Calculations on MgKP (P4/nmm) with r2SCAN meta-GGA yield an isochoric specific heat at 298 K of 0.729 J/(g K).

Calculations on ZrBa4Se6 (R-3c) with r2SCAN+rVV10 yield an isochoric specific heat at 298 K of 0.239 J/(g K).

With r2SCAN meta-GGA, we obtain for apatite-type La3Ba2Si3O12F an isochoric specific heat at 298 K of 0.396 J/(g K).

With r2SCAN+rVV10, we obtain for VBa3S5 (Pnma) an isochoric specific heat at 298 K of 0.333 J/(g K).